Calculated properties

When iridium thermal ALD on the Ir(111) surface by alternating Ir(acac)(CO)$_{2}$ and H$_{2}$O pulses (doses: 10 Pa for 2 s then 100 Pa for 10 s, with 5 s purges, acac: acetylacetonate) is calculated with a mean-field microkinetic model on RPBE//rev-vdW-DF2 (worse than guessing on published processes) (remark: this model missed its lab check; the model has no sink for the precursor's carbon, so any that stays limits growth; no growth of Ir; that may be false, as this functional puts deposition too far uphill), the net Ir atom uptake per ALD cycle at 400 °C is 0.091 atoms/nm².
When IrSi growth on the Si-terminated IrSi(011) surface (indexed with b < a < c) by thermal ALD with sequential pulses of Ir(Me-amd)(CO)$_{2}$ and then Si$_{3}$H$_{8}$ (doses: 10 Pa for 2 s then 100 Pa for 10 s, with 5 s purges, Me-amd: N,N'-dimethylacetamidinate) is calculated with a mean-field microkinetic model on r²SCAN+rVV10//rev-vdW-DF2 (worse than guessing on published processes) (remark: this model missed its lab check; growth from the precursor alone may be false; the precursor already loosens a ligand as it lands; the model has no sink for the precursor's carbon, so any that stays limits growth; no growth of IrSi, with solid C favoured; that may be false, as this functional puts deposition too far uphill; not yet steady), the net Ir atom uptake per ALD cycle at 100 °C is 0.00 atoms/nm² and the net Si atom uptake per ALD cycle at 100 °C is 0.00 atoms/nm².